crystal, symmetry, functional, result
ScHfSb, I4/mmm, r²SCAN, volume 22.7 Å³ per atom
Zn7BiO3F13, P21, r2SCAN+rVV10, volume 11.7 Å³ per atom
Ba23YBiTh7S56, Amm2, HSE, computed bandgap 2.20 eV
Sc4Ba3O9, R-3m, r2SCAN+rVV10, elongation of the equilibrium crystal shape 1.05; equilibrium morphology flatness 1; Wulff area fraction of the main facet family 60 %; weighted surface energy of the Wulff shape 1.20 J/m^2; 5 nm particle formation energy -3.453 eV atom⁻¹; particle sphericity from the Wulff construction 0.91